Simulation summary

Compound & Symmetry & System & experiment & Functional & Result \\
\hline
Cu1 S2 Sc5 Se6 & R3m, No. 160 & +0.5% (0001) biaxial strain & - & DFT (r2SCAN) & elastic strain energy 0.362 meV atom⁻¹; mean biaxial stress (tension positive) 0.543 GPa \\
Ag1 Bi1 Cu1 K4 Sb1 & Cm, No. 8 & uniaxially strained by +1.5% along [001], zero transverse strain & - & EV93 & CBM effective mass 0.32 m0 \\
Cr2 Ir3 Ni3 & Fmmm, No. 69 & - & - & PET-OMat-S (machine-learned potential) & lowest optical phonon frequency at Γ (imaginary shown as negative) 67.53 cm-1 \\
alpha-GeS & - & +5.4% shear, axes [100] and [010] & unstrained GeS (B16, Pnma): band gap 1.77 eV & hybrid DFT (HSE06) & computed bandgap 1.68 eV \\
Hf1 O6 Si2 & C222, No. 21 & at a pressure of 10 GPa & - & AM05 & computed bandgap 5.11 eV \\
Co1 P1 Se1 & P2$_1$/c, No. 14 & +2.4% (100) biaxial strain & - & hybrid DFT (HSE06) & computed bandgap 0.81 eV \\
Hf1 Pd3 Si5 & Imm2, No. 44 & - & - & DFT (r2SCAN) & ΔH$_f$ -0.27 eV/atom \\
N1 V6 Zn2 & P4/mmm, No. 123 & - & - & DFT (r2SCAN) & ΔH$_f$ -0.37 eV/atom \\